Calculated properties

When a Zn atom (neighbours O at 1.96, 1.98 and 2.05 Å; H at 1.58 Å; nearest metal Zn at 2.87 Å; 1.58 Å from the defect) at interstitial H (charge -1; as H on metal; nearest metals Zn at 1.6 Å, In at 2.2 Å, Zn at 2.6 Å, Ga at 2.7 Å and Ga at 3.1 Å) in amorphous mixed oxide of indium, gallium and zinc in the atomic proportions 1:3:6 is calculated with r²SCAN (remark: such values missed their lab check; a learned potential made the glass; usually not the lowest form at this charge; includes a lasting rearrangement of the glass), the ⁶⁷Zn quadrupole coupling constant (C_Q) is 24.5 MHz and the asymmetry parameter η of the electric field gradient tensor is 0.50.
When the P_{Si}–Ge_{Si} complex in β-silicon nitride (net spin 0 μB at charge +1 and 1 μB at charge 0) is calculated with r²SCAN (remark: one charge is never the lowest (negative U); such values missed their lab check), the E_rel (q = +1, from the q = 0 geometry) is 1.49 eV, the Huang–Rhys factor for lattice relaxation after the charge-state change 0 → +1, evaluated in charge state +1 is 31, the accepting-mode phonon energy ħΩ for charge state +1, along the +1/0 configuration coordinate is 44 meV, the E_rel (q = 0, from the q = +1 geometry) is 0.99 eV, the Huang–Rhys factor for lattice relaxation after the charge-state change +1 → 0, evaluated in charge state 0 is 21 and the accepting-mode phonon energy ħΩ for charge state 0, along the +1/0 configuration coordinate is 40 meV.
We ran HSE06 on r²SCAN geometries on a Ga atom (bonded to 4 O at 1.80 to 1.90 Å) in amorphous Ga-Zn mixed oxide with a molar Ga-to-Zn ratio of 5:1 (defect-free, quenched sample 6) (remark: such values missed their lab check; a learned potential made the glass; the sign means little, as η is near 1) and found that its ⁷¹Ga C_Q is -12.1 MHz.
When the reaction SiHI2* → SiI2* + H* on Si-terminated Mo3Si(110) precovered with 5.9 O per nm² (1.35 nm² cell) is calculated with r²SCAN+rVV10//rev-vdW-DF2 (remark: the same calculation in rev-vdW-DF2 missed its lab check on clean surfaces' barriers), the change in transition-state energy from the clean surface, with both energies relative to the gas is 0.59 eV.